DFT results

crystal & symmetry & measured & theory & computed minimum direct band gap [eV] \\
\hline
wurtzite CuCl & P63mc & CuCl (zincblende, F-43m): band gap = 3.4 eV & r2SCANh & 1.866 \\